[rev-vdW-DF2] ZnSeO4 (space group I41/a), +0.75% uniaxial strain along [100]: median of the optical transition energies = 8.275 eV
[DFT (PBEsol)] MnPd3Ni12 (space group P4/mmm): atomic volume = 11.4 Å³/atom